DFT results

r2SCAN+rVV10 gives a CuInP2S6-type monolayer of CuBiP2Se6 (lowest form kept from a search in a 2×1 cell, on the polar form's lattice, space group P21) (remark: not checked against measurements; only roughly relaxed, and may have returned to the polar or another known form) an energy relative to the polar form of -36 meV per 10-atom cell, a magnitude of the electrostatic potential step across it of 0.00 V and a thickness between its outer atomic planes of 3.96 Å.

r2SCAN+rVV10 predicts that AgBiP₂S₆ monolayer, CuInP₂S₆ structure type (with the ferroelectric distortion removed, ferroelectric-phase lattice kept) (remark: not checked against measurements; it has no polar well) has an energy relative to the polar form of -0.3 meV per 10-atom cell.

r²SCAN predicts that CuInP₂Se₆ monolayer, CuInP₂S₆ structure type (at -4% biaxial strain, in a form with the mobile ion in the middle plane, moved towards the other metal, on the polar form's lattice) (remark: not checked against measurements) has an energy relative to the polar form of 10.08 meV per 10-atom cell.

GGA-PBEsol predicts that CuLaP₂Se₆ monolayer, CuInP₂S₆ structure type (with no polar displacement, on its own relaxed lattice) (remark: not checked against measurements) has an energy relative to the polar form of 128.47 meV per 10-atom cell.

r²SCAN predicts that AgScP₂Se₆ monolayer, CuInP₂S₆ structure type (with the ferroelectric distortion removed, ferroelectric-phase lattice kept) (remark: not checked against measurements; it has no polar well) has an energy relative to the polar form of -0.03 meV per 10-atom cell.